Calculations on the reaction O-H* + O-SiHMe2* → (O)2SiMe2* + H2 (later ligand exchange; following O-H* + SiH2Me2 → O-SiHMe2* + H2; the grafted Si is bonded to one O of the surface) on amorphous SiO₂ surface with an OH density of 4.1 nm⁻² (cell cross-section 1.45 nm² parallel to the surface) with transition-state theory on ωB97M-V//r2SCAN+rVV10 (remark: r2SCAN+rVV10 missed its lab check on barriers; one patch of a glass that a learned potential made) yield a log k (base 10, s⁻¹), 100 °C of -11.2, a log k (base 10, s⁻¹), 200 °C of -6.5, a log k (base 10, s⁻¹), 300 °C of -3.4 and a log k (base 10, s⁻¹), 400 °C of -1.3.

With rev-vdW-DF2, we obtain for the band of the Hf-O stretch of OH bonded to Hf and Zr (mixed with the bend of OH bonded to Hf and Zr; Hf-O stretch of O bonded to Hf and two Zr; one mode per cell) at the reacting site after the step O-H* + HfCl4 → O-HfCl3* + HCl on hydroxylated monoclinic ZrO2(-111), with 4.5 bridging OH per nm² (1.3 nm² cell) (remark: not checked against measurements; the product may have lower forms; less sure, as it couples to atoms that were held) an infrared intensity per cell for polarization perpendicular to the surface of 0.0 km/mol.

With rev-vdW-DF2, we obtain for the surface reaction NH₃_ads → NH₂_ads + H_ads on Mo(321) with 3.0 × 10¹⁴ cm⁻² of preadsorbed (CH₃)₃CN (1.67 nm² of surface per periodic cell) (remark: this method missed its lab check on clean surfaces' barriers; the layer has a lower arrangement that the search missed; counts from the reactant's rearranged layer; the top may be too high, as its layer is in a higher form than the reactant's; the search may have missed a lower arrangement of the layer) an activation energy of the reverse reaction from the separately adsorbed products of 2.10 eV.

Calculations on Cr-doped layered hexagonal GaN (16.7% of cation sites, layers held flat) (relaxed lattice parameters and positions (zero stress), one Ga₄₀Cr₈N₄₈ SQS, no configurational averaging) with LDA (remark: the same calculation in HSE06 missed its lab check) yield a theoretical VBM–CBM gap (counting any defect levels) of 0.00 eV.

Calculations on an In atom (bonded to 6 O at 2.13 to 2.25 Å) in amorphous In-Ga-Zn oxide (In:Ga:Zn = 1:3:2) (defect-free, quenched sample 6) with LAK on r2SCAN geometries (remark: such values missed their lab check, which had only other elements; a learned potential made the glass) yield a C_Q (e²qQ/h) of ¹¹⁵In of 150 MHz.

Calculations on a free-standing (100) slab of tetragonal (P42/nmc) HfO₂ with 8 cation layers (indices based on a 3.6 × 3.6 × 5.2 Å unit cell, F substituted for 1 O per 37 Å² on each face, 2 F per O removed) with r2SCAN+rVV10 (remark: not checked against measurements; it may have no barrier to the lower form; only metastable) yield an energy relative to the most stable structure found for this film of 42 meV per cation and an absolute vacuum-level difference between the two surfaces of 0.00 eV.

Calculations on the band of the antisymmetric N-H stretch of weakly hydrogen-bonded NH2 bonded to Si (the lower in wavenumber of 2 such; 2 modes per cell) at the reacting site after the step N-H* + HfI4 → N-HfI3* + HI on NH₂/NH-terminated β-Si₃N₄(0001) (6.0 NH₂ nm⁻², 6.0 NH nm⁻²) (cell covering 1.5 square nanometres) with rev-vdW-DF2 (remark: such values missed their lab check in r2SCAN+rVV10; the product may have lower forms) yield an intensity-weighted harmonic frequency ΣI_iω_i/ΣI_i of 3460 cm⁻¹.

Calculations on tetragonal Cu₂LaSi₂ (I4/mmm) ((100) single crystal, in-plane transport perpendicular to [010], fully diffuse surface scattering (p = 0)) with r2SCAN + a Boltzmann size-effect model (remark: not checked against measurements; its bulk resistivity comes from a calculation that missed its lab check) yield a 295 K resistivity of a square nanowire, 5 nm × 5 nm cross-section of 37.4 micro-ohm cm, a 295 K resistivity of a square nanowire, 10 nm × 10 nm cross-section of 24.9 micro-ohm cm and a 295 K resistivity of a square nanowire, 20 nm × 20 nm cross-section of 18.3 micro-ohm cm.

Calculations on the band of the antisymmetric Al-O stretch of O bonded to three Al and Hf (mixed with the symmetric Hf-O stretch of O bonded to three Al and Hf; Al-O stretch of O bonded to three Al and Hf; one mode per cell) at the reacting site after the step HfCl4 → HfCl3* + Cl* on pristine (0001) facet of alpha-Al₂O₃ (cell covering 1.4 square nanometres) with PBEsol (remark: such values missed their lab check in r2SCAN+rVV10; other bonds also changed, which the equation doesn't show; the product may have lower forms) yield a harmonic wavenumber of 778 cm⁻¹.

Calculations on an O atom (bonded to 2 Ga and 1 Zn; 2.76 Å from the defect) at an O vacancy (charge +2; the missing O was bonded to 1 Ga and 3 Zn; nearest metals Ga at 1.8 Å, Zn at 2.2 Å, Zn at 2.3 Å, Zn at 2.3 Å and Zn at 3.1 Å) in amorphous ternary oxide containing gallium and zinc in a mole ratio of 1 to 2 with HSE06 on r2SCAN geometries (remark: such values missed their lab check; a learned potential made the glass) yield a ¹⁷O quadrupole coupling C_Q (eQV_zz/h) of 5.17 MHz.

Calculations on the intermediate in the aqueous cleavage of the Si-P bond of SiH2(OH)-PH2 (a cluster model of phosphorus-doped silicon) by acid hydrolysis with H3O⁺ (3 further explicit waters, etchant at 1 mol/L, direct path with no adduct; at this point: with the bond whole) with ωB97M-V/SMD//B3LYP-D4 yield a Si-P Wiberg bond order (bond to the leaving group) of 0.78, an IAO charge on the central Si atom of 1.10 e and an IAO charge q(P) of the leaving atom of 0.39 e.

Calculations on a Ga atom (bonded to 4 O; 2.48 Å from the defect) at interstitial H (charge -1; as a hydroxyl; nearest metals Ga at 2.4 Å, Ga at 2.5 Å, Ga at 2.8 Å, In at 2.9 Å and In at 3.2 Å) in amorphous ternary oxide containing indium and gallium in a mole ratio of 1 to 2 with LAK on r2SCAN geometries (remark: such values missed their lab check; a learned potential made the glass; metals trap two of the electrons, and in HSE06 such forms are almost never as stable as charge +1; includes a lasting rearrangement of the glass; the sign means little, as η is near 1) yield a ⁷¹Ga C_Q of -14.7 MHz.

Calculations on the dissociation step *Pt(CH₃)₂(CO)₂ → *Pt(CH₃)(CO)₂ + *CH₃ on the (111) facet of Pt with RPBE//rev-vdW-DF2 yield a forward activation barrier from the adsorbed reactant of 0.99 eV and a transition-state energy relative to the gas-phase reactant of -0.12 eV.

With collision-limit rate theory on ωB97M-V//ωB97X-D3(BJ), we obtain for the protonolysis reaction ScBr₃(g) + CH₃OH(g) → Sc(CH₃O)Br₂(g) + HBr(g) (remark: this method missed its lab check on rates; no saddle was found, and the real rate may be far lower; the pair may be trapped as a complex) an upper bound on log10(reaction probability per collision) at 100 °C (high-pressure limit) of -1.1, an upper bound on log10(reaction probability per collision) at 200 °C (high-pressure limit) of -1.0, an upper bound on log10(reaction probability per collision) at 300 °C (high-pressure limit) of -0.9 and an upper bound on log10(reaction probability per collision) at 400 °C (high-pressure limit) of -0.8.

Calculations on a tin atom occupying a hafnium lattice site in zircon-type HfSiO₄ (charge +1, spin 1/2, about C1 symmetry, nucleus: Si with 4 O at 1.60 to 1.66 Å, 1.66 Å from the atom with the most spin) with r2SCAN on HSE06 geometries (remark: the isotropic part lacks core polarization) yield a Fermi-contact hyperfine coupling a for silicon-29 of 20.8 MHz and an axial spin-dipolar term b of the ²⁹Si A-tensor (A∥ = a_iso + 2b) of -0.66 MHz.

Calculations on the reaction NiCp(NO)* → Ni(cyclo[CCHCHCHCH])(NO)* + H* on Al/Ni-terminated NiAl(110) precovered with 2.1 CH3CH(CH2)CH3 per nm² (0.94 nm² of surface per periodic cell) with harmonic transition-state theory on rev-vdW-DF2 (remark: this method missed its lab check on clean surfaces' barriers; may be too fast, as any rise to the separated fragments isn't counted) yield a log10 of the forward rate constant in s⁻¹ at 200 °C of -3.4, a log10 of the forward rate constant in s⁻¹ at 300 °C of -0.5, a log10 of the forward rate constant in s⁻¹ at 400 °C of 1.5 and a log10 of the reactive sticking probability at 300 °C, assuming no blocking by the layer of 0.0.

Calculations on gaseous NiOCl (name: chlorooxonickel) with G0W0@ωB97X-D3(BJ)//ωB97X-D3(BJ) (remark: not checked against measurements) yield a binding energy of occupied level 13 counted down from the HOMO, degenerate levels counted once of 15.9 eV, a binding energy of occupied level 14 counted down from the HOMO, degenerate levels counted once of 16.1 eV, a binding energy of occupied level 15 counted down from the HOMO, degenerate levels counted once of 16.6 eV, a binding energy of occupied level 16 counted down from the HOMO, degenerate levels counted once of 24.5 eV, a binding energy of occupied level 17 counted down from the HOMO, degenerate levels counted once of 28.4 eV and a binding energy of occupied level 18 counted down from the HOMO, degenerate levels counted once of 31.1 eV.

Calculations on oxygen vacancy in amorphous mixed Ga–Sn oxide, metal ratio Ga:Sn = 1:1 (average over sites) with HSE06 + transition-state theory with r2SCAN prefactors (remark: a learned potential made the glass; not checked against measurements) yield a log10 of the vacancy jump rate in Hz at 100 °C, lowest-barrier jump, charge state +2 of 2.9, a log10 of the vacancy jump rate in Hz at 250 °C, lowest-barrier jump, charge state +2 of 5.7 and a log10 of the vacancy jump rate in Hz at 400 °C, lowest-barrier jump, charge state +2 of 7.3.

With r2SCAN + harmonic transition-state theory, we obtain for F migration by the interstitial mechanism in NbB2 (P6/mmm) (in the fastest direction, within the (001) plane, under 1 bar of F2, as if the solution stayed dilute and no compound formed) (remark: not checked against measurements; the real crystal is probably full of vacancies, unlike this ideal one) a common logarithm of the permeability coefficient in atoms per metre per second at 100 °C of -33.0, a common logarithm of the permeability coefficient in atoms per metre per second at 400 °C of -10.5 and a common logarithm of the permeability coefficient in atoms per metre per second at 800 °C of 0.0.

Calculations on the elementary step TiF* + H* ⟶ Ti* + HF* on Si/Ti-terminated Ti₅Si₃(0001) with RPBE//rev-vdW-DF2 (remark: this method puts whole depositions too far uphill; the program warned about an electronic state) yield a Δ_rE for separately adsorbed species of 2.88 eV.

With HSE06 on r2SCAN geometries, we obtain for a Ga atom (bonded to 4 O; 2.65 Å from the defect) at interstitial H (charge -1; as H on metal; nearest metals Ga at 1.5 Å, Ga at 2.7 Å, Ga at 2.8 Å, Ga at 3.2 Å and Zn at 3.3 Å) in InGaZnO₄ (amorphous, low density, 5.53 g/cm³) (remark: such values missed their lab check; a learned potential made the glass; usually not the lowest form at this charge; includes a lasting rearrangement of the glass) a ⁷¹Ga C_Q of -22.3 MHz.

With LAK on r2SCAN geometries, we obtain for an In atom (bonded to 5 O at 2.06 to 2.27 Å) in amorphous ternary oxide containing indium and gallium in a mole ratio of 2 to 1 (pristine, quenched model 5) (remark: such values missed their lab check, which had only other elements; a learned potential made the glass) a C_Q (e²qQ/h) of ¹¹⁵In of 117 MHz.

With rev-vdW-DF2//r2SCAN+rVV10, we obtain for the reaction Al* + 3 F* + 2 PMe3(g) → Al vacancy + AlF3(PMe3)2(g) at a top Al atom (originally bonded to 6 F) on α-AlF₃(011̄2), six-coordinated site (simulation cell with a 1.92 nm² cross-section parallel to the surface) (remark: not checked against measurements) a ΔE_rxn per atom removed (overall reaction) of 2.75 eV.

With HISS, we obtain for a vacancy of In next to interstitial F in bixbyite In2O3 (Ia-3) (on the In site with 6 O neighbours at a mean 2.19 Å, net spin 2 μB at charge 0 and 1 μB at charge -1) (remark: the same atoms are lower as another defect; one charge is never the lowest (negative U); from an extrapolated curve; such barriers missed their lab check, and real ones can be far lower) a classical activation energy for electron capture at charge 0, from the CC diagram of 0.08 eV and a Marcus barrier for electron capture in charge state 0 of 0.06 eV.